compound & space group & method & MLIP-relaxed volume [A^3/atom] & MLFF-predicted E_form after MLFF relaxation [eV/atom] & ΔE_MLIP vs. competing phases (all phases MLIP-relaxed) [meV/atom] \\
\hline
Ni8Rh5As5 & I4/m & the learned potential PET-OMATPES, at its own relaxed structure and not DFT's & 12.54 & -0.176 & 167 \\